Computed values

When TaIr2Cu (I4/mmm) is calculated with HSE06, the mean density of states in a window of roughly ±0.2 eV centred on E$_F$ is 0.309 states/eV per atom, the mean Fermi speed is 8.117 10⁵ m/s, the arithmetic mean of the Voigt and Reuss shear moduli is 111.1 GPa, the Hill Young's modulus E$_H$ is 295.1 GPa, the elastic tensor component C$_{11}$ is 390.9 GPa and the elastic tensor component C$_{12}$ is 192.4 GPa.
When Ba$_2$Ga$_3$Sr (P-1) is calculated with r²SCAN, the ΔH$_f$ is -0.5 eV/atom.
We ran TASK on PtRb$_2$ (Fm-3m) and found that its electron band mass is 0.79 m_0.
When Mg$_2$O$_4$Si (I-42d) (1.5 GPa) is calculated with DD-r²SCANH, the computed energy band gap is 9.0 eV. In the lab, Mg2O4Si (forsterite, Pnma) at ambient pressure shows a band gap of 8.7 eV (300 K, normal-incidence specular reflectance).
When InGa6AlN8 (P-42m) is calculated with HSE06, the computed E$_g$ (direct) is 2.800 eV.
We ran AM05 on Co3Al2Ge2 (Immm) (+1% biaxial strain in the (100) plane) and found that its mean density of states in a window of roughly ±0.2 eV centred on E$_F$ is 0.468 states/eV per atom.
When RbIrSe2 (R3m) is calculated with TM, the hole conductivity effective mass (directional harmonic mean) is 0.935 m_0.
We ran rev-vdW-DF2 on Ta2Nb7 (C2/m) and found that its mean density of states in a window of roughly ±0.4 eV centred on E$_F$ is 1.397 states/eV per atom.
When AsCaP$_3$Pd$_2$ (Imm2) (+1.2% isotropic strain within the (001) plane) is calculated with PET-OMat-S (machine-learned potential), the lowest q = 0 optical phonon frequency ν$_{opt}$ (minus sign if imaginary) is 25.29 1/cm.
We ran r²SCAN+rVV10 on FeB-type MnB (Pnma) (+2% biaxial strain in the (100) plane) and found that its net spin moment is 1.0 μ_B/atom. In the lab, unstrained MnB (Pnma) shows a saturation moment per atom of 0.96 μB (extrapolated to 0 K).
We ran PET-OMat-S (machine-learned potential) on CoNi$_7$ (Fm-3m) and found that its bulk modulus B is 195 GPa.
We ran r²SCAN on Cd$_2$Mg$_2$SSe$_3$ (Imm2) and found that its ΔH$_f$ is -1.1 eV/atom.
We ran HSE06 on Cu3AlNi2O6 (C2/m) and found that its cell volume per atom is 10 Å^3/atom.
When BiGaSe (P2$_1$/m) (lattice fixed to that of AlBiSe) is calculated with HSE06+D3(BJ), the computed E$_g$ (direct) is 0.893 eV.
We ran HSEsol on FeO$_3$Sc (Amm2) (remark: not the ground state) and found that its net spin moment is 1.0 μ_B/atom.
We ran BEEF-vdW on PtS$_2$Se$_2$Ti (P-3m1) (4.5 GPa) and found that its cell volume per atom is 19 Å^3/atom.